Computed values

Formula	Case	Method	Remark	Result
Sr- and W-codoped o-ZrO₂ (Pca2₁), Sr at 3.12% and W at 3.12% of the cation sublattice	stress-free, one quasi-random Zr30SrWO64 cell, uniform polarization reversal with the polar and spacer layers swapping roles	r²SCAN+rVV10	not checked against measurements	ferroelectric switching barrier 30.8 meV per formula unit; reaction energy of polarization switching, E_final − E_initial, without dopant rearrangement 0.4 meV per formula unit; Ps along c (ΔP/2) 52.4 μC cm⁻²
In–N bond cleavage in InCl₂(H₂O)-NHIn(OH)₂(H₂O) (a cluster model of InN) by HF in aqueous solution	3 further explicit waters, etchant at 1 mol/L, a path on which the metal first binds the new group	ωB97M-V/C-PCM//B3LYP-D4	this method missed its lab check; the metal has fewer neighbors than in many solids, so may react far more easily than its film; the metal may hold too few waters; ωB97M-V's barriers on metals are below measured ones; forms with a further bridge, which can be much lower, were left out	Gibbs energy of activation at 25 °C taken as the largest increase from the reactants or any preceding minimum 52.8 kJ/mol; log10 of the Eyring rate constant per bond (s⁻¹) at 25 °C and 1 M etchant 3.5
reaction Rh(EtCp)(cod)* → Rh(cyclo[CCH2CH2CHCHCH2CH2CH])(EtCp)* + H* on Rh(100)	cod: 1,5-cyclooctadiene	optB88-vdW//rev-vdW-DF2	this method puts whole depositions too far uphill; an adsorbed state has a lower form, perhaps behind a barrier; an adsorbate's ring lies on the surface, and has nearly left its metal	ΔrE for separately adsorbed species -2.00 eV
hexagonal GaN	phosphorus incorporated on the nitrogen sublattice paired with fluorine incorporated on the nitrogen sublattice, charge +1, spin 1/2, about C1 symmetry, nucleus: P with 4 Ga at 2.22 to 2.25 Å, part of the defect, 2.23 Å from the atom with the most spin	DD-PBE0 on HSE06 geometries	this charge is never the stable one; the isotropic part lacks core polarization	isotropic ³¹P hyperfine coupling constant 31.7 MHz; b(³¹P) (A∥ = a + 2b) 9.74 MHz